First-principles data

[BLYP] Al2Ga2NP3 (#156), phosphorus-site carbon (C_P) (next to 1 Al and 3 Ga), C doping level: 16.7%: calculated E_LUMO − E_HOMO = 0.000 eV
[PET-OMAD-S (machine-learned potential)] Ca3La5 (P4/mmm), neutral Ca vacancy (next to 12 Ca), 32-atom cell, La-rich: defect formation energy = 0.7 eV